DFT results

| Crystal | System | Theory | CBM depth below vacuum [eV] |
|---|---|---|---|
| CaPb2O2Cl2 | neutral O vacancy in a sheet, 35-atom cell | PBEsol | 3.17 |
| 2H delafossite copper aluminum dioxide | (10-10) slab, 4.9 Å thin film | PBEsol+U | 3.38 |